Formula & Symmetry & Case & Theory & Remark & Substitution energy [eV] \\
\hline
Zr3NbN4 & R-3m & Mo substituting for Nb, 1 in 4 & PBEsol & - & 1.70 \\
ScGaMgO4 & R3m & Al on the Mg site (Al(Mg)), 1/4 substitution & BLYP & doubtful: it includes the strain energy of another functional's geometry & 0.00 \\
MnGaGe & P4/nmm & Sn on the Ge site (Sn(Ge)), 1/8 substitution & MACE-MPA-0 (machine-learned potential) & - & 0.59 \\
Y2Ir3Zn & R-3m & Mn substituting for Ir, 1 in 12 & TM & doubtful: it includes the strain energy of another functional's geometry & 0.74 \\
Ba2Ag4Sn3Bi & P-4m2 & In substituting for Sn (4-fold site), 1 in 12 & PET-MAD-S 1.6 (machine-learned potential) & - & -0.07 \\
cubic pyrochlore calcium pyrotantalate & - & Se on the O site (Se(O)) (next to 2 Ta), 1/28 substitution & MS0 & doubtful: it includes the strain energy of another functional's geometry & 6.11 \\
Mn2B & I4/mcm & P substituting for B, 1 in 8 & PET-MAD-S 1.6 (machine-learned potential) & - & 0.52 \\
BaRh2In9 & P6/mmm & Ag on the Rh site (Ag(Rh)), 1/4 substitution & r2SCAN & - & 2.24 \\
Hg5Zn2Se2Te5 & Cm & Cd substituting for Hg (site 5 of 5), 1 in 15 & r2SCAN & doubtful: it includes the strain energy of another functional's geometry & -0.71 \\
ordered Cs1.5Rb0.5CdPb & Pm & Sn on the Pb site (Sn(Pb)) (site 2 of 2), 1/8 substitution & PBEsol & - & -0.20 \\
palmierite-type Ba3Nb2O8 & R-3m & Ge substituting for Nb, 1 in 4 & MACE-MPA-0 (machine-learned potential) & - & 4.20 \\
BaMgTe2O7 & Ama2 & Na on the Ba site (Na(Ba)), 1/4 substitution & PBEsol & doubtful & 5.57 \\
YSc5InN7 & Cm & S on the N site (S(N)) (site 3 of 7), 1/28 substitution & MACE-MPA-0 (machine-learned potential) & - & 0.42 \\
chalcopyrite cadmium germanium diarsenide & - & Bi on the Cd site (Bi(Cd)), 1/8 substitution & HSE06 & doubtful: it includes the strain energy of another functional's geometry & 2.23 \\
1T-NbS2 & P-3m1 & Ge substituting for Nb, 1 in 9 & r2SCAN+D3(BJ) & - & 2.79 \\
In7Sn2 & P-31m & Pb on the Sn site (Pb(Sn)), 1/6 substitution & r2SCAN+SOC & doubtful: it includes the strain energy of another functional's geometry & -0.14 \\
B11 TiAg & P4/nmm & Mn substituting for Ti, 1 in 16 & r2SCAN & - & 0.56 \\
InGaS3 & P61 & Ir substituting for In, 1 in 6 & HSE06 & - & 1.99 \\
AgAlSe2O8 & C2/m & In on the Al site (In(Al)), 1/4 substitution & vdW-DF3-opt1 & doubtful: it includes the strain energy of another functional's geometry & 4.09 \\
potassium hexafluorobromate(V) & R-3m & Cs on the K site (Cs(K)), 1/8 substitution & optB86b-vdW & doubtful: it includes the strain energy of another functional's geometry & -0.05 \\
Ni6In2N & Fm-3m & Ge on the In site (Ge(In)), 1/8 substitution & MACE-MPA-0 (machine-learned potential) & - & -0.18 \\
Mo10Si5P & I422 & Sb on the Si site (Sb(Si)) (next to 8 Mo and 2 P), 1/15 substitution & HSE06 & - & 3.56 \\
ordered Ba0.5Sr0.5MgBi2 & I4mm & As on the Bi site (As(Bi)) (site 2 of 3), 1/20 substitution & PET-OMat-S (machine-learned potential) & - & -0.61 \\
Mg2Zn3Ga4 & Fmmm & Cu on the Ga site (Cu(Ga)), 1/16 substitution & BEEF-vdW & doubtful: it includes the strain energy of another functional's geometry & -0.04 \\